{"compound": "Sr2GeAs2", "space_group": "P21/c", "method": "mBEEF", "electron effective mass [electron masses]": 0.48}